PBE0-D3(BJ)//ωB97X-D3(BJ) predicts that the reaction SbCl$_3$(NH$_3$)(g) + e⁻ → SbCl$_2$(NH$_3$)⁻(g, weakly bound fragment complex) + Cl(g) (remark: not checked against measurements; a ground state's spin is unsure) has a thermochemical threshold energy at 0 K of 1.71 eV. B2GP-PLYP-D3(BJ)//ωB97X-D3(BJ) predicts that the gas-phase electron-impact dissociative ionization e + TaCl$_2$(NH$_2$) → TaCl(NH$_2$)⁺ + Cl + 2e (remark: not checked against measurements; a ground state's spin is unsure) has a thermochemical threshold energy at 0 K of 12.03 eV. PBE0-D3(BJ)//ωB97X-D3(BJ) gives the gas-phase dissociative electron attachment e⁻ + ZnEt(NiPr2) → Zn(NiPr2) + C2H5⁻ (remark: not checked against measurements) a thermochemical threshold energy at 0 K of 3.29 eV. ωB97M-V//ωB97X-D3(BJ) predicts that the gas-phase dissociative ionization e⁻ + SnMe(NMe2) → SnMe + NMe2⁺ + 2 e⁻ (remark: not checked against measurements; a ground state's spin is unsure; the ion is taken intact, though it has a lower isomer) has a thermochemical threshold energy at 0 K of 11.49 eV. PBE0-D3(BJ)//ωB97X-D3(BJ) predicts that the gas-phase dissociative electron attachment e⁻ + MeCHO → CH2CHO + H⁻ (parent molecule: acetaldehyde) (remark: not checked against measurements) has a thermochemical threshold energy at 0 K of 3.30 eV. ωB97M-V//ωB97X-D3(BJ) predicts that the gas-phase dissociative ionization e⁻ + InMe(CF3) → In(CF3) + CH3⁺ + 2 e⁻ (remark: not checked against measurements) has a thermochemical threshold energy at 0 K of 10.71 eV. ωB97M-V//ωB97X-D3(BJ) gives the gas-phase dissociative electron attachment e⁻ + Mo(O)Me → MoO⁻ + CH3 (remark: not checked against measurements; a ground state's spin is unsure) a thermochemical threshold energy at 0 K of 1.70 eV. PBE0-D3(BJ)//ωB97X-D3(BJ) predicts that the gas-phase dissociative ionization e⁻ + InMe2(SiCl3) → InMe2 + SiCl3⁺ + 2 e⁻ (remark: not checked against measurements) has a thermochemical threshold energy at 0 K of 10.68 eV. PBE0-D3(BJ)//ωB97X-D3(BJ) predicts that the gas-phase ion-pair formation e⁻ + CoH(CO)2 → CoH(CO)⁻ + CO⁺ + e⁻ (remark: not checked against measurements; the double hybrid and the other functionals disagree) has a thermochemical threshold energy at 0 K of 13.91 eV. CCSD(T)//ωB97X-D3(BJ) gives the gas-phase dissociative electron attachment e⁻ + W(O)Me2 → WMe2 + O⁻ (remark: not checked against measurements; a ground state's spin is unsure) a thermochemical threshold energy at 0 K of 6.32 eV. r2SCAN-D4//ωB97X-D3(BJ) gives the gas-phase ion-pair formation e⁻ + Y(EtCp) → Y⁺ + EtCp⁻ + e⁻ (remark: not checked against measurements; a ground state's spin is unsure) a thermochemical threshold energy at 0 K of 8.21 eV. PBE0-D3(BJ)//ωB97X-D3(BJ) predicts that the gas-phase electron-impact dissociative ionization e + RhOCl$_2$ → RhOCl⁺ + Cl + 2e (remark: not checked against measurements; a ground state's spin is unsure) has a thermochemical threshold energy at 0 K of 12.79 eV. B2GP-PLYP-D3(BJ)//ωB97X-D3(BJ) predicts that the gas-phase dissociative ionization e⁻ + tBuCOOH → CH3C(CH2)(CH3)C(O)OH + H⁺ + 2 e⁻ (parent molecule: pivalic acid) (remark: this method's mean absolute error is over its lab check's limit) has a thermochemical threshold energy at 0 K of 17.83 eV. CCSD(T)//ωB97X-D3(BJ) gives the gas-phase dissociative electron attachment e⁻ + Ga(vinyl)2 → Ga(vinyl)⁻ + C2H3 (remark: not checked against measurements) a thermochemical threshold energy at 0 K of 1.67 eV. CCSD(T)//ωB97X-D3(BJ) gives CN⁻ formation from CHF$_2$CN by gas-phase DEA with loss of neutral CHF$_2$ (parent molecule: difluoroacetonitrile) (remark: not checked against measurements) a thermochemical threshold energy at 0 K of 0.93 eV. B2GP-PLYP-D3(BJ)//ωB97X-D3(BJ) gives the gas-phase dissociative ionization e⁻ + AlH2(OMe) → AlH(OMe) + H⁺ + 2 e⁻ (remark: not checked against measurements) a thermochemical threshold energy at 0 K of 17.08 eV.